{"formula": "Co2AgCu2Al5", "sg": "Cm", "case": "neutral Al vacancy (6-fold site), 30-atom cell, from the pure elements", "xc": "DFT-HSE06", "remark": "doubtful: it includes the strain energy of another functional's geometry", "E_form [eV]": 2.81}
{"formula": "half-Heusler ZrNiGe", "sg": "F-43m, no. 216", "xc": "DFT-PBEsol", "formation energy per atom [eV atom⁻¹]": -0.85}
{"formula": "La2NiAg intermetallic", "sg": "P21/m, no. 11", "case": "neutral Ag-site vacancy, 32-atom supercell, referenced to the pure elements", "xc": "DFT-HSE06", "remark": "doubtful: it includes the strain energy of another functional's geometry", "E_form [eV]": 0.75}
{"formula": "V2Pt intermetallic", "sg": "Fmmm, no. 69", "xc": "DFT-PBEsol", "remark": "doubtful: it relaxed to a cell whose proportions differ from the given one's by over 8%", "formation energy per atom [eV atom⁻¹]": -0.35}
{"formula": "Ca2Mg3La", "sg": "P4/mmm", "xc": "DFT-PBEsol", "remark": "without LO-TO splitting", "highest-frequency Γ mode without LO–TO splitting [cm-1]": 208}
{"formula": "Ti2Ag intermetallic", "sg": "I4/mmm, no. 139", "xc": "HISS", "theoretical electronic band gap [eV]": 0.00}
{"formula": "NaLiV2Se3S", "sg": "C2/m", "xc": "r2SCAN+D3(BJ)", "remark": "doubtful: it includes the strain energy of another functional's geometry", "E_mix (ref. NaLiV2S4 and NaLiV2Se4, both P-3m1) [meV/atom]": 8.542}
{"formula": "VRuCoGa", "sg": "F-43m", "case": "(110) surface, 8.2 Å film", "xc": "DFT (LDA)", "density of states within about 0.2 eV of the Fermi energy [states/eV per atom]": 0.781, "largest local magnetic moment (spin contribution) [μB]": 0.000}